Computed values

crystal & symmetry & system & functional & remark & result \\
\hline
KLaSn2O6 & P4/mmm & +1.5% biaxial strain in the (110) plane & LDA & - & elastic strain energy 5.417 meV per atom; mean in-plane stress σ$_{∥}$ (positive = tensile) 4.583 GPa \\
CdS$_{5}$Zn$_{4}$ & R3m, #160 & - & PBEsol & - & hole effective mass m$_{h}$* harmonically averaged over directions 0.510 m₀ \\
GeSSb$_{2}$Te$_{3}$ & - & 2D sheet, +0.8% uniaxial strain along a shortest lattice vector & PBEsol & - & elastic strain energy 0.289 meV per atom; σ$_{2D}$ (uniaxial, tensile positive) 0.726 N/m \\
AlCInO & P3m1, #156 & +1.2% biaxial strain in the (0001) plane & PBEsol & - & ε$_{⊥}$ (normal to the (0001) plane) -1.031 % \\
Se$_{10}$Ta$_{3}$V & Cm, #8 & +2% biaxial strain in the (001) plane, other dimensions held & PBE & - & N(E) within ~0.4 eV of E$_{F}$ 0.545 states/eV per atom; elastic strain energy 6.518 meV per atom; mean in-plane stress σ$_{∥}$ (positive = tensile) 1.559 GPa \\
NbSi$_{4}$TaZr$_{2}$ & Pmmm, #47 & - & PBE & doubtful: it includes the strain energy of another functional's geometry & ΔE$_{f}$ -0.39 eV atom⁻¹ \\
Co$_{5}$Cu$_{2}$Ni & P4/mmm, #123 & - & PET-OMat-S (machine-learned potential) & - & bulk modulus 174 GPa \\
Br$_{3}$OPa & C2/m, #12 & +2.4% shear strain between [100] and [010] & HSE06 & - & theoretical band gap E$_{g}$ 3.15 eV \\